Calculated properties

formula; space group; case; theory; remark; result
cubic hafnium carbide (HfC); Fm-3m, No. 225; stretched along [100], otherwise unconstrained; r2SCAN; -; "E_strain at tensile strain ε = 1% 1.8 meV per atom; E_strain at tensile strain ε = 2.5% 10.9 meV per atom; E_strain at tensile strain ε = 5% 39.8 meV per atom; E_strain at tensile strain ε = 7.5% 81.7 meV per atom"
(101) surface of α-cristobalite SiO2 with 4.9 Q³ silanols/nm²; -; band of the O-H stretch of hydrogen-bonded OH bonded to Si (one mode per cell) at the reacting site after the step O-SiMe3* + MgCp2 → O-Mg(C5H5)* + Si(C5H5)Me3 (earlier: SiMe3(NMe2) binds at O-H and loses NMe2 as HNMe2), simulation cell of 1.6 nm²; r²SCAN+rVV10; "such values missed their lab check in r2SCAN+rVV10; the product may have lower forms"; "harmonic frequency 3556 cm⁻¹; ν̃_harm with H replaced by ²H 2592 cm⁻¹"
gaseous Ru(PH3); -; name: (phosphine)ruthenium; binary-encounter-Bethe (BEB) theory on G0W0 levels//ωB97X-D3(BJ); "not checked against measurements; a species has a lower, rearranged form"; "total EI cross section (8 eV) 0.731 Å²; total EI cross section (10 eV) 2.10 Å²; total EI cross section (12 eV) 3.49 Å²; total EI cross section (15 eV) 5.64 Å²; total EI cross section (20 eV) 8.64 Å²; total EI cross section (30 eV) 12.1 Å²"
the aqueous oxidation of the Si-Si bond of Si(OH)3-SiH(SiH3)2 (a cluster model of silicon) by H2O2; -; 3 further explicit waters, etchant at 1 mol/L, multistep oxidation; r²SCAN-D4/SMD//B3LYP-D4; "this method missed its lab check; in ωB97M-V/SMD it lies below a neighboring minimum, so is no barrier from that side"; free energy of TS1 (Si–O formation with H transfer) relative to the isolated reactants at 25 °C 59.4 kJ mol⁻¹